Simulation summary

Compound & Symmetry & Theory & Elastic shear modulus [GPa] & Young's modulus [GPa] \\
\hline
CrGeO$_4$ & #109 & r2SCAN & 138 & 352 \\